Computed values

r²SCAN+rVV10 predicts that the ligand transfer F* + TiCl4 → Cl* + TiFCl3, which hands Cl to a top Zn atom (originally bonded to 5 F) on (110) surface of ZnF2 (in-plane supercell area: 1.65 nm2) has a ZPVE correction to the adsorption energy before reaction of -0.01 eV and a ZPE(separated products) − ZPE(separated reactants) of 0.00 eV.

r²SCAN+rVV10 gives the etch step (*Ge)SiCl3 + HCl(g) → *GeH + SiCl4(g) (HCl breaking the last Si-Ge back bond; once the site has reacted with 2 Cl2; Ge in place of two of the site's Si neighbours) on (2×1)-reconstructed Si(100) carrying one Cl on every dimer atom (in-plane supercell area: 1.18 nm2) (remark: includes the strain of a crowded layer) a ZPVE correction to the adsorption energy before reaction of 0.03 eV.

r²SCAN+rVV10 predicts that the etch step (*O)3Sn(OH) + HCl(g) → (*O)3SnCl + H2O(g) (HCl replacing OH; Sn in place of the reacting Si atom) on OH-terminated SiO2(101) (α-cristobalite, single silanols, 4.9 OH nm⁻²) (lateral cell size: 1.63 nm²) has a change in zero-point energy upon adsorption, before reaction of 0.06 eV and a zero-point vibrational energy (ZPVE) correction to the reaction energy, with reactants and products at infinite separation of 0.05 eV.

r²SCAN+rVV10 predicts that the reaction OH* + CF3COOH → O2CCF3* + H2O (surface group's replacement) on hydroxylated β-Ga2O3(010) with 5.8 terminal and 5.8 bridging OH/nm² (1.37 nm² simulation cell) has a change in zero-point energy on adsorption, before reaction of -0.03 eV and a ZPE contribution to the overall reaction energy, with reactants and products both at infinite separation of -0.09 eV.